With r2SCAN, we obtain for substitutional Mg on Ti sites at the (011) twin boundary of C54-TiSi₂ (substituting on the most open Ti site, one solute atom per 1.13 nm², with a the shortest axis and c the longest) (remark: not checked against measurements) a ΔE_seg from a substitutional site in bulk TiSi₂ (negative = attractive) of -0.70 eV.